Calculated properties

* O-vacancy defect in low-density a-InGaZnO4 (5.53 g cm⁻³): DFT-r2SCAN (remark: a learned potential made the glass; probably too shallow; leaves out levels buried in the valence band; some of its traps are shallow in r2SCAN, and may ionise in a larger cell) site-to-site spread (SD) of the occupied defect Kohn-Sham eigenvalue, charge state 0 0.28 eV
* H at an interstitial site in amorphous In-Ga oxide (In:Ga = 2:1 at. ratio): HISS (remark: a learned potential made the glass; not checked against measurements; leaves out levels buried in the valence band; some of its traps are shallow in r2SCAN, and may ionise in a larger cell) standard deviation over sites of the filled Kohn-Sham defect level (charge -1, as a hydroxyl beside two trapped electrons) 0.51 eV
* H at an interstitial site in amorphous In-Ga oxide (In:Ga = 1:5 at. ratio): DD-PBE0 (remark: a learned potential made the glass; not checked against measurements; leaves out levels buried in the valence band; some of its traps are shallow in r2SCAN, and may ionise in a larger cell) standard deviation over sites of the filled Kohn-Sham defect level (charge -1, as a hydroxyl beside two trapped electrons) 0.37 eV
* H at an interstitial site in amorphous In-Zn oxide (In:Zn = 1:2 at. ratio): HISS (remark: a learned potential made the glass; not checked against measurements; leaves out levels buried in the valence band; some of its traps are shallow in r2SCAN, and may ionise in a larger cell) standard deviation over sites of the filled Kohn-Sham defect level (charge -1, as a hydroxyl beside two trapped electrons) 0.54 eV
* V_O in amorphous In-Ga-Zn-O (In:Ga:Zn = 1:1:2 at. ratio): HISS (remark: a learned potential made the glass; leaves out levels buried in the valence band; some of its traps are shallow in r2SCAN, and may ionise in a larger cell) site-to-site spread (SD) of the occupied defect Kohn-Sham eigenvalue, charge state 0 0.40 eV